DFT results

When a platinum dopant on a silver site in Al5AgTa2 (P4/mmm) (on 1 of 4 sublattice sites) is calculated with DFT (r2SCAN), the substitutional energy is -2.3 eV. We ran PET-OMat-S (machine-learned potential) on B substituting for Si (4-fold site) in Sn2GeSi3N8 (Imm2) (1 in 6) and found that its substitutional energy is 2.4 eV. We ran DFT (r2SCAN) on an indium dopant on a germanium site in Pt4GeSi (Cmmm) (on 1 of 4 sublattice sites) and found that its substitutional energy is 0.7 eV. When a molybdenum dopant on a titanium site in G-phase Ni16Ti6Ge7 (on 1 of 6 sublattice sites) is calculated with DFT (r2SCAN) (remark: doubtful: it includes the strain energy of another functional's geometry), the substitutional energy is 1.7 eV. We ran PET-OMat-S (machine-learned potential) on an antimony dopant on a phosphorus site in wurtzite aluminum phosphide (P63mc) (on 1 of 18 sublattice sites) and found that its substitutional energy is 1.4 eV. When a gold dopant on a palladium site in PdSe (palladium(II) selenide) (P-3m1) (on 1 of 18 sublattice sites) is calculated with DFT (PBE), the substitutional energy is 0.9 eV. We ran DFT (LDA) on a cesium dopant on a potassium site in K3B2Nb3O12 (P31m) (on 1 of 6 sublattice sites) (remark: doubtful: it includes the strain energy of another functional's geometry) and found that its substitutional energy is 0.1 eV. When a phosphorus dopant on a sulfur site (next to 3 Nb) in WNbS2Se2 (P3m1) (on 1 of 8 sublattice sites) is calculated with PET-MAD-S 1.6 (machine-learned potential) (remark: doubtful: it includes the strain energy of another functional's geometry), the substitutional energy is 1.8 eV. When a gallium dopant on a lead site in SnPbSTe (R3m) (on 1 of 7 sublattice sites) is calculated with DFT (PBEsol) (remark: doubtful), the substitutional energy is 0.4 eV. When a niobium dopant on a zirconium site in t-zirconia (on 1 of 8 sublattice sites) is calculated with DFT (PBEsol), the substitutional energy is 3.3 eV. We ran PET-OMAD-S (machine-learned potential) on a bismuth dopant on a lead site in PbLi3 (Fm-3m) (on 1 of 8 sublattice sites) and found that its substitutional energy is -0.7 eV. We ran SevenNet-0 (machine-learned potential) on S substituting for Se in Ag2Se (P212121) (1 in 8) and found that its substitutional energy is 0.2 eV. When an iodine dopant on a selenium site in PdSeS (P21/c) (on 1 of 8 sublattice sites) is calculated with DFT (PBEsol), the substitutional energy is 0.8 eV. We ran DFT (PBE) on Pd substituting for Li (site 2 of 2) in Li2TaNbO6 (R3) (1 in 8) (remark: doubtful: it includes the strain energy of another functional's geometry) and found that its substitutional energy is 5.3 eV. We ran DFT (PBEsol) on a sulfur dopant on a fluorine site in H4PF (P63mc) (on 1 of 6 sublattice sites) and found that its substitutional energy is 4.8 eV. We ran MACE-MPA-0 (machine-learned potential) on a boron dopant on a carbon site in SiC2N4 (Pn-3m) (on 1 of 8 sublattice sites) and found that its substitutional energy is -0.3 eV. When Se substituting for As in rock-salt AlAs (Fm-3m) (1 in 27) is calculated with DFT (r2SCAN) (remark: doubtful), the substitutional energy is -0.9 eV. When Au substituting for Zn in zinc-blende ZnSe (F-43m) (1 in 16) is calculated with PBE+D3(BJ) (remark: doubtful: it includes the strain energy of another functional's geometry), the substitutional energy is 2.3 eV. We ran SCAN on a silicon dopant on a gallium site in zinc-blende gallium nitride (on 1 of 16 sublattice sites) (remark: doubtful: it includes the strain energy of another functional's geometry) and found that its substitutional energy is 0.1 eV. When a sulfur dopant on an arsenic site in AlInAsSb (R3m) (on 1 of 7 sublattice sites) is calculated with DFT (PBEsol), the substitutional energy is 0.2 eV. When Sb substituting for Mg (site 3 of 3) in CdMg5Te6 (C2) (1 in 15) is calculated with PET-OMAD-S (machine-learned potential), the substitutional energy is 1.7 eV. When a chlorine dopant on a selenium site (site 1 of 4) in BiSbSe2Te (Cm) (on 1 of 12 sublattice sites) is calculated with rev-vdW-DF2, the substitutional energy is -0.3 eV. We ran PET-MAD-S 1.6 (machine-learned potential) on a rhodium dopant on a platinum site (next to 6 Se) in Pt3S2Se4 (P-3m1) (on 1 of 12 sublattice sites) (remark: doubtful: it includes the strain energy of another functional's geometry) and found that its substitutional energy is -0.3 eV. When a calcium dopant on a scandium site in AgScP2S6 (P-31c) (on 1 of 4 sublattice sites) is calculated with r2SCAN+D3(BJ), the substitutional energy is 1.3 eV. When a chlorine dopant on a sulfur site in Cu2S (copper(I) sulfide) (I41/amd) (+0.75% biaxial strain in the (001) plane, 1/8 doping) is calculated with DFT (PBEsol), the substitutional energy is 1.1 eV. When Fe substituting for W (next to 6 S) in W2S3Se (P3m1) (under +1% of biaxial strain in the (0001) plane, 1 in 8) is calculated with DFT (LDA) (remark: doubtful: it includes the strain energy of another functional's geometry), the substitutional energy is 2.7 eV. When a silver dopant on a cadmium site (site 1 of 3) in Zn2Cd3BeS6 (P3m1) (on 1 of 9 sublattice sites) is calculated with PET-OMat-S (machine-learned potential), the substitutional energy is 1.4 eV. We ran PET-OMat-S (machine-learned potential) on a phosphorus dopant on a tellurium site (next to 3 Sb) in GeSb2Te4 (GST124) (R3m) (on 1 of 16 sublattice sites) and found that its substitutional energy is 0.6 eV. We ran DFT (PBEsol) on a tin dopant on a bismuth site in Bi2Mg2Ca (P-3m1) (on 1 of 12 sublattice sites) and found that its substitutional energy is 0.8 eV. When an indium dopant on a lead site (next to 6 S) in Pb3S2Se (P-3m1) (on 1 of 12 sublattice sites) is calculated with DFT (LDA) (remark: doubtful: it includes the strain energy of another functional's geometry), the substitutional energy is 0.4 eV. We ran DFT (PBE) on a magnesium dopant on a lithium site in rhombohedral lithium niobate (R3c) (on 1 of 8 sublattice sites) and found that its substitutional energy is 0.1 eV. When a nickel dopant on an iridium site in Al2RhIrRu2Ti2 (I4mm) (on 1 of 4 sublattice sites) is calculated with DFT (r2SCAN), the substitutional energy is 1.3 eV.